1. interstitial C near the SiO₂ interfaces with the +c and −c polar faces of 4H-SiC (interface model 3), 3.6 Å into the 4H-SiC from interface 2, the C face, (000-1), of 4H-SiC against SiO2, bonded to 1 C + 3 Si at charge +2, bonded to 1 C + 3 Si at charge -2, Fermi level at the VBM of 4H-SiC, against graphite: DFT-r2SCAN (remark: one site in one model; includes a wider rearrangement of the stack; its depth differs with its charge; not checked against measurements) formation energy (q = -1) 7.06 eV
2. cyclo-CCHCHCHCH adsorbed on the Al/Ru-terminated RuAl(110) surface: rev-vdW-DF2 (remark: this method missed its lab check) formation energy relative to CH₄(g) and H₂(g) 4.89 eV
3. interstitial K near the interface of HfO2/SiO2 on Si(001) (model 2), 3.2 Å into the amorphous SiO2 from interface 4, the lower (001) face of Si against SiO2, bonded to 5 O at charge +1, Fermi level at the VBM of Si, against bcc K: DFT-r2SCAN (remark: one site in one model; not checked against measurements) formation energy (q = +1) -2.79 eV
4. As on Si's site near the interface of pseudomorphic Si0.75Ge0.25 on Si(001), 2.0 Å into the Si from interface 1, at a site bonded to 4 Si, Fermi level at the VBM of Si0.75Ge0.25, against grey As and Si: DFT-HSE06 (remark: one site in one model; not checked against measurements) formation energy (q = +1) -0.23 eV
5. oxygen interstitial (O_i) in amorphous Ga-Zn oxide with Ga:Zn = 2:1, site-averaged, Fermi level at the conduction band minimum (n-type limit), ½O₂ reference: DFT-HSE06 (remark: a learned potential made the glass; not checked against measurements, and a related check on crystals missed) defect formation energy, q = 0 1.10 eV, defect formation energy, q = -2 -2.14 eV
6. interstitial O near the interface of amorphous HfO2 on monolayer WS2, 0.3 Å into the monolayer WS2 from interface 1, bonded to 3 Hf at charge +1, bonded to 3 Hf at charge -2, Fermi level at the VBM of monolayer WS2, against O2 molecules: HISS (remark: one site in one model; its depth differs with its charge; not checked against measurements) formation energy (q = -1) 2.08 eV, formation energy (q = -2) 2.35 eV
7. interstitial O near the interface of amorphous HfO2 on amorphous In2O3, 1.0 Å into the amorphous In2O3 from interface 1, bonded to 1 Hf + 2 In at charge +2, bonded to 2 Hf + 2 In at charge -2, Fermi level at the VBM of amorphous In2O3, against O2 molecules: DFT-r2SCAN (remark: one site in one model; the defect moves or rebonds away from this site; not checked against measurements) formation energy (q = +2) -0.08 eV
8. SiH2 adsorbed on Si-terminated IrSi(011) (axes b < a < c) precovered with 15.3 Si per nm², 1.57 nm² cell: rev-vdW-DF2 (remark: this method missed its lab check on clean surfaces; the surface itself rearranges; the layer is metastable) formation energy relative to SiH₄(g) and H₂(g) -0.78 eV
9. Al₂O₃/Al₀.₂₅Ga₀.₇₅N(0001) with Ga_Al near the interface, 1.7 Å into the amorphous Al2O3 from interface 1, the Ga face, (0001), of Al0.25Ga0.75N against Al2O3, at a site bonded to 5 O, Fermi level at the VBM of Al0.25Ga0.75N, against α-Ga and fcc Al: DFT-HSE06 (remark: one site in one model; a hybrid's energy for a metal is a doubtful reference; not checked against measurements) formation energy (q = 0) 2.67 eV, formation energy (q = -1) 7.38 eV, formation energy (q = -2) 11.02 eV
10. fluorine interstitial (F_i) in amorphous In-Zn oxide with In:Zn = 5:1, site where it relaxes to a fluoride ion in the -1 charge state, d(F–In) = 2.16, 2.24, 2.27 Å, EF = EC, μ_F = ½E(F₂): DFT-r2SCAN (remark: a learned potential made the glass; not checked against measurements; one site in one model; includes a lasting rearrangement of the glass) defect formation energy, q = -1 -2.75 eV
11. CCH2CHCCCHCHC adsorbed on Ir(100): RPBE//rev-vdW-DF2 (remark: the same calculation in rev-vdW-DF2 missed its lab check) formation energy relative to CH₄(g) and H₂(g) 9.50 eV
12. Rh(CH3C(O)CHC(CH2)O)(acac)2 adsorbed on Rh(100), acac: acetylacetonate: optB88-vdW//rev-vdW-DF2 (remark: the same calculation in rev-vdW-DF2 missed its lab check) energy of formation from Rh(s), CH₄(g), H₂O(g) and H₂(g) 11.88 eV
13. interstitial H near the interface of SiO2 on Si(001) (model 2), 0.1 Å into the Si from interface 1, bonded to 2 Si at charge +1, bonded to 1 Si at charge -1, Fermi level at the VBM of Si, against H2 molecules: DFT-r2SCAN (remark: one site in one model; its depth differs with its charge; not checked against measurements) formation energy (q = +1) 0.64 eV
14. H interstitial close to the Si(001)/Si₃N₄ interface, in a-Si₃N₄, 1.5 Å from interface 2, bonded to 1 N when q = +1 and to 1 Si when q = -1, EF − E_VBM(Si) = 0, H₂ molecular reference: DFT-r2SCAN (remark: one site in one model; not checked against measurements) formation energy (q = +1) -0.91 eV
15. Cl on O's site in amorphous Ga-Zn oxide (Ga:Zn = 5:1), mean over sites, Fermi level at the conduction band minimum, against ½Cl2 and ½O2: DFT-HSE06 (remark: a learned potential made the glass; not checked against measurements) defect formation energy, q = +1 3.21 eV, defect formation energy, q = -1 3.19 eV
16. Zr(CH3O)(MeCp)2(CH2) adsorbed on Al-terminated D023-ZrAl3(110): rev-vdW-DF2 (remark: this method missed its lab check) energy of formation from Zr(s), CH₄(g), H₂O(g) and H₂(g) 9.46 eV
17. atomic C adsorbed on Ru/Si-terminated CsCl-type RuSi(110) precovered with 6.2 CO per nm², 0.97 nm² cell: rev-vdW-DF2 (remark: this method missed its lab check on clean surfaces) formation energy relative to CH₄(g) and H₂(g) 2.20 eV, ΔΔE_ads vs. clean surface (positive = weaker binding) 0.02 eV
18. O-site N near the a-SiO₂/a-InGaZnO₄ interface, 6.5 Å into the amorphous InGaZnO4 from interface 1, at a site bonded to 1 Ga + 1 In + 1 Zn, Fermi level at the VBM of amorphous InGaZnO4, against N2 molecules and O2 molecules: HISS (remark: one site in one model; includes a wider rearrangement of the stack; its depth differs with its charge; not checked against measurements) formation energy (q = +1) 2.38 eV
19. atomic P adsorbed on Al/Cu-terminated θ-CuAl2(101): RPBE//rev-vdW-DF2 (remark: the same calculation in rev-vdW-DF2 missed its lab check) formation energy relative to PH₃(g) and H₂(g) -0.47 eV
20. SiHI₂/C54-TiSi₂(111) (Si-terminated, Si precoverage 8.8 nm⁻²), 1.36 nm² of surface per periodic cell: r²SCAN+rVV10//rev-vdW-DF2 (remark: the same calculation in rev-vdW-DF2 missed its lab check on clean surfaces) formation energy relative to HI(g), SiH₄(g) and H₂(g) -2.42 eV, ΔΔE_ads vs. clean surface (positive = weaker binding) 0.04 eV
21. oxygen interstitial (O_i) in amorphous In-Ga oxide with In:Ga = 1:5, site where it relaxes to a peroxide ion at charge 0, O bonded to Ga (2.00, 2.02 Å) and its partner O to Ga (1.86 Å), In (2.52 Å), EF at the conduction band bottom, against ½O₂: DD-PBE0 (remark: a learned potential made the glass; not checked against measurements, and a related check on crystals missed; one site in one model; includes a lasting rearrangement of the glass) defect formation energy, q = -2 -2.66 eV
22. EtCp adsorbed on Ni/Si-terminated NiSi(111) precovered with 1.9 (EtCp) per nm², 1.54 nm² of surface per periodic cell: RPBE//rev-vdW-DF2 (remark: the same calculation in rev-vdW-DF2 missed its lab check on clean surfaces) formation energy relative to CH₄(g) and H₂(g) 7.65 eV
23. near-interfacial O_i defect in an a-ZrO₂/a-Al₂O₃ stack, 4.9 Å from interface 1 on the a-Al₂O₃ side, q = +2: 2 Al + 1 O neighbours, q = -2: 4 Al neighbours, EF = E_VBM(a-ZrO₂), O₂ molecule as reference: DFT-r2SCAN (remark: one site in one model; includes a wider rearrangement of the stack; not converged with the cell's size; not checked against measurements) formation energy (q = -1) 2.17 eV
24. O_i near the a-Al₂O₃/bixbyite In₂O₃(001) interface, 2.7 Å into the amorphous Al2O3 from interface 2, bonded to 1 Al + 1 In + 1 O at charge +2, bonded to 2 Al + 2 In at charge -2, Fermi level at the VBM of bixbyite In2O3, against O2 molecules: DFT-r2SCAN (remark: one site in one model; includes a wider rearrangement of the stack; the defect moves or rebonds away from this site; not converged with the cell's size; its depth differs with its charge; not checked against measurements) formation energy (q = -2) 4.39 eV